Simulation summary

N/Ir(100), N coverage 1.7 atoms/nm², lowest-energy site by rev-vdW-DF2 (remark: the real surface reconstructs, unlike this one) → lowest of the three N normal-mode frequencies in a rigid host 253 1/cm, N vib. freq. (fixed host, 2nd highest of 3 modes) 260 1/cm, highest of the three vibrational frequencies of N (host atoms fixed) 401 1/cm
Ge vacancy near the pseudomorphic Si₀.₇₅Ge₀.₂₅/Si(001) interface, z = 7.6 Å into Si₀.₇₅Ge₀.₂₅, with z = 0 at interface 1, site surrounded by 2 Ge and 2 Si nearest neighbours by r2SCAN meta-GGA (remark: one site in one model; one charge is only metastable; the same calculation in HSE06 missed its lab check) → (+2/+1) charge transition level above the VBM of Si₀.₇₅Ge₀.₂₅ -0.27 eV, (+1/0) charge transition level above the VBM of Si₀.₇₅Ge₀.₂₅ -0.17 eV
gas-phase reaction SiF(NMe2)3 → Si(NMe2)3 + F by a collision-limit estimate on r2SCAN-D4//PBE0-D3(BJ) (remark: not checked against measurements) → log10 of the upper-bound first-order rate constant (s⁻¹) in the high-pressure limit at 200 °C -55.0, log10 of the upper-bound first-order rate constant (s⁻¹) in the high-pressure limit at 300 °C -42.3, log10 of the upper-bound first-order rate constant (s⁻¹) in the high-pressure limit at 400 °C -33.4
scission of surface-bound CCHCHC(O)CHC into surface-bound CHCHC and CCHCO on Ru(101̄5) by r2SCAN+rVV10//rev-vdW-DF2 (remark: not checked against measurements) → ΔrE for separately adsorbed species -0.47 eV
GaSb (gallium antimonide), arsenic atom occupying a gallium lattice site by G0W0 from r2SCAN + r2SCAN+rVV10 relaxation energies (remark: an unsure finite-size correction; a charge may not be stable; spin-orbit coupling matters here, and is left out; not converged with the cell's size; not checked against measurements) → (2+/+) CTL above the VBM 0.11 eV
4H-silicon carbide, antimony atom occupying a carbon lattice site, 2b site, CN = 4 (Si), d_avg = 1.88 Å by DD-RSH-CAM (remark: this charge state isn't settled) → d_min(Sb–Si), q = +2 2.33 Å, off-center displacement of Sb (charge state +2) 0.03 Å, d_min(Sb–Si), q = 0 2.31 Å, off-center displacement of Sb (charge state 0) 0.03 Å
polar orthorhombic (Pca21) ZrO2 with uncompensated vacancies on 1.56% of the O sites, (111) film at -2% biaxial strain, Zr32O63 cell by DFT-LDA (remark: not checked against measurements) → mean strain-clamped static permittivity, electronic plus ionic 23.5, ε⊥ (static, normal to the film plane, fixed strain) 24.6, average ion-clamped dielectric constant ε∞ 5.77, ε11^S (static, a = long axis) 20.4, ε22^S (static) 25.0, εcc(0) at fixed strain, c being the polar axis 25.1
amorphous InGaZnO4, Ga atom (with a share of the trapped electrons; neighbours O at 1.90, 1.93 and 1.94 Å; nearest metal Zn at 2.49 Å; 3.8 Å from the defect) at an O vacancy (charge 0; the missing O was bonded to 2 Ga and 1 Zn; nearest metals Ga at 2.3 Å, Zn at 2.7 Å, Ga at 3.1 Å, Ga at 3.2 Å and Zn at 3.5 Å) by r2SCAN meta-GGA (remark: such values missed their lab check; a learned potential made the glass; includes a lasting rearrangement of the glass) → C_Q (e²qQ/h) of ⁷¹Ga -24.3 MHz, electric field gradient asymmetry parameter 0.23
wurtzite AlN with Lu on 16.7% of the cation sites, stress-free, one quasi-random Al40Lu8N48 cell by DFT (PBEsol) (remark: the same calculation in r2SCAN+rVV10 missed its lab check) → thickness coupling coefficient kt² 12.2 %
H–Rh pair (neutral atoms, isolated), lowest-energy state found, classical scattering from the repulsive branch, as a function of c.m. collision energy by scalar-relativistic r2SCAN (remark: not checked against measurements) → diffusion cross-section Q⁽¹⁾ at E = 100 eV 1.03 Å², diffusion cross-section Q⁽¹⁾ at E = 300 eV 0.511 Å², diffusion cross-section Q⁽¹⁾ at E = 1000 eV 0.182 Å², diffusion cross-section Q⁽¹⁾ at E = 3000 eV 0.0577 Å²
wurtzite Zn₀.₆₇Mg₀.₃₃O:Sc with 4.17% cation-site substitution and 2.08% of cation sites vacant for charge compensation, stress-free, Zn₂₉Mg₁₆Sc₂O₄₈ SQS supercell, one configuration, monodomain by r2SCAN+rVV10 (remark: this method missed its lab check) → piezoelectric coefficient d31 -10.1 pm/V, piezoelectric coefficient d15 -9.5 pm/V
clean TiN (100) facet, tricarbonyl(1,3-cyclohexadiene)ruthenium adsorbed, slab cell with a surface area of 1.16 nm² by r2SCAN+rVV10 → Δμz of the cell on adsorption, with z along the outward normal and positive meaning positive end outward -0.19 e Å, work-function shift on adsorption 0.28 eV, ZPE correction to the adsorption energy 0.00 eV, molar entropy of adsorption (harmonic) at 250 °C and 1 bar -237 J/(mol K)
gaseous Ti(OMe)4(OH2), name: aquatetramethoxotitanium by r2SCAN-D4//ωB97X-D3(BJ) (remark: not checked against measurements) → IP_vert 8.60 eV, IP_ad 8.11 eV, adiabatic electron affinity (anion is a weakly bound complex of fragments) 0.22 eV, vertical detachment energy (VDE) of the anion as a loosely bound fragment complex 1.13 eV
gas-phase dissociative ionization e⁻ + TiF2(NMe2)2 → TiF(NMe2)2 + F⁺ + 2 e⁻ by PBE0-D3(BJ)//ωB97X-D3(BJ) (remark: not checked against measurements) → minimum energy thermochemically required for the reaction at 0 K 23.38 eV
the gas-phase reaction Te(OMe)2 + NH3 → Te(NH2)(OMe) + MeOH by transition-state theory on PBE0-D3(BJ) (remark: not checked against measurements; the barrier from the reactants' complex may be much higher) → log10 k_eff (s⁻¹) per molecule at 100 Pa co-reactant pressure and 200 °C -4.8, log10 k_eff (s⁻¹) per molecule at 100 Pa co-reactant pressure and 300 °C -3.6, log10 k_eff (s⁻¹) per molecule at 100 Pa co-reactant pressure and 400 °C -2.7
gaseous Ru(OH)2⁻, quartet, anion of: dihydroxoruthenium by ωB97X-D3(BJ) → centre-to-ligand Ru–O distance 1.977 Å, ∠O–Ru–O 178 °
a Ge dangling bond (backed by three O) near the interface of GeO2 on Ge(001), 3.7 Å into the amorphous GeO2 from interface 2, total charge 0, reaction: Ge-H + HF → Ge-F + H2 by r2SCAN meta-GGA (remark: one path at one site in one model; not checked against measurements) → ΔEIS relative to a lone neutral passivated DB and HF gas -0.50 eV, transition-state energy ETS referenced to the isolated neutral passivated dangling bond and HF(g) 1.32 eV, ΔE of the final state (reference: passivated site alone at q = 0 and free HF) -0.41 eV, reaction energy ΔEr with non-interacting reactants and non-interacting products -0.36 eV
an adatom of H on the S face on free-standing monolayer WSSe (Janus 2H) by r2SCAN+rVV10 (remark: the same atoms are lower as another defect; not checked against measurements) → binding energy of the free neutral atom to the sheet (positive if bound) 0.51 eV
gas-phase reaction Hf(OMe)4(AsH3) → Hf(OMe)4 + AsH3 by ωB97M-V//PBE0-D3(BJ) (remark: not checked against measurements) → bond-breaking enthalpy at 298 K 11.2 kJ/mol, reaction Gibbs free energy at 298 K and 1 bar -21 kJ/mol, reaction Gibbs free energy at 500 K and 1 bar -45 kJ/mol, reaction Gibbs free energy at 700 K and 1 bar -69 kJ/mol
interstitial H atom at the Σ11 (113)[11̄0] symmetric tilt boundary of fluorite-structured NiSi₂, area per solute atom of 0.72 nm² by DFT (PBEsol) (remark: not checked against measurements) → segregation energy at the most stable site, relative to an interstitial site in bulk NiSi₂ (negative = favourable) -1.02 eV
wurtzite AlN:Hf with 6.25% cation-site substitution and 2.08% of cation sites vacant for charge compensation, (0001) thin film under +3% biaxial strain, one quasirandom Al₄₄Hf₃N₄₈ supercell by DFT (PBEsol) (remark: not checked against measurements) → √(C33^D/ρ) 8.55 km s⁻¹
ZnO (zinc oxide), copper–vacancy defect pair (Cu_Zn–V_Zn), charge -2, spin 1/2, about Cs symmetry, nucleus: Cu with 4 O at 1.82 to 2.08 Å, part of the defect and with the most spin by PBEsol on HSE06 geometries (remark: transition-metal guests' couplings missed their lab check; much of the isotropic part may be the PAW potential's error; the orbital term is left out, and may be large) → isotropic hyperfine coupling constant a_iso for ⁶³Cu 92.1 MHz
indium gallium oxide (amorphous, 1 In per 1 Ga), O atom (bonded to 3 Ga; 2.81 Å from the defect) at interstitial H (charge -1; as H on metal; nearest metals Ga at 1.6 Å, Ga at 2.0 Å, Ga at 2.8 Å, In at 3.2 Å and In at 3.2 Å) by r2SCAN meta-GGA (remark: such values missed their lab check; a learned potential made the glass; usually not the lowest form at this charge) → C_Q(¹⁷O) 5.67 MHz, electric field gradient asymmetry parameter 0.27
solid In(CH2tBu)(acac)(Me) (CH2tBu has SMILES CC(C)(C)[CH2-]), molecular crystal, space group P21/c, Z = 4 in the primitive cell by rev-vdW-DF2 → mean distance between bonded indium and oxygen atoms 2.273 Å, mean distance between bonded indium and carbon atoms 2.171 Å, intermolecular d_min(H···H) 2.01 Å, closest intermolecular C···H contact 2.78 Å, intermolecular d_min(O···O) 2.87 Å, closest intermolecular In···O contact 2.60 Å